DFT results

Q: What does DFT-r2SCAN give for Mo-decorated Σ5 (210)[001] symmetric tilt GB in face-centred cubic Rh (segregant areal density 1.24 nm^-2) (remark: this method missed its lab check)?
A: The most negative segregation energy among the sites, from the most stable site in bulk Rh (negative = attractive) is -0.07 eV.